DFT results

Q: What does vdW-DF-C09 give for rhombohedral Mg2HgZn2Te5 [No. 160] (R3m configuration, 25% heteroatomic pairs) (remark: doubtful: it includes the strain energy of another functional's geometry)?
A: The energy measured from that of the R3m ordering with an unlike-pair fraction of 0% is -0.518 meV per atom.

Task: estimate the DFT (PBEsol) result for CoNi4Al5 [P4/mmm] (+1% uniaxial strain along [100]).
Answer: density of states within about 0.2 eV of the Fermi energy 0.474 states/eV per atom, E_strain 0.588 meV per atom and σ_uniaxial (tensile > 0) 1.443 GPa

Q: What does rev-vdW-DF2 give for monoclinic Si2CGe [No. 6]?
A: The formation energy is 0.74 eV per atom.

Q: What does DFT (PBE) give for monoclinic Sn4GeSi7 [No. 6]?
A: The calculated bandgap is 0.27 eV.

Q: What does DFT (PBEsol) give for LaY3O6 [R32] (R3 order with 38% unlike pairs)?
A: The density is 5.587 g cm⁻³, the mean nearest-neighbour distance is 2.239 angstrom, the unit cell dimension a is 5.861 angstrom and the unit-cell parameter c is 30.07 angstrom.

Q: What does DFT (PBEsol) give for monoclinic PtPdNi2 [No. 8] ((100)-layered antiferromagnetic order)?
A: The density of states within about 0.2 eV of the Fermi energy is 2.311 states/eV per atom, the average Fermi velocity is 1.821 10⁵ m/s, the DOS spin polarization near EF is -1.55 % and the E − E(FM start) is 61.11 meV per Ni atom.

Q: What does SCAN give for hexagonal gold monosulfide (AuS) [No. 186]?
A: The density of states within about 0.2 eV of the Fermi energy is 0.623 states/eV per atom and the average Fermi velocity is 5.050 10⁵ m/s.

Q: What does DFT (PBEsol) give for a nanosheet of BiSbTe3?
A: The ionization potential is 5.11 eV.

Q: What does WC give for monoclinic FePtGe2 [No. 4] (+2.4% equibiaxial strain in (001))?
A: The largest local magnetic moment (spin contribution) is 1.606 Bohr magnetons.

Q: What does DFT (PBEsol) give for a nanosheet of InTaS2Se2 (remark: doubtful)?
A: The ionization potential is 5.68 eV.

Task: estimate the PET-OMAD-S (machine-learned potential) result for rhombohedral Ti4HfCN4 [No. 160] (-2.25% (0001) biaxial strain, out-of-plane dimension fixed).
Answer: E_strain 19.14 meV per atom and mean in-plane normal stress in the tension-positive convention -14.72 GPa

Task: estimate the SevenNet-0 (machine-learned potential) result for tetragonal HfCoNiSi2 [No. 119].
Answer: elastic modulus C44 46.15 GPa, ν (Hill average) 0.383, speed of sound (longitudinal, polycrystalline) 5.185 km s⁻¹, vt (polycrystal) 2.258 km s⁻¹ and θD from elastic constants 318.7 K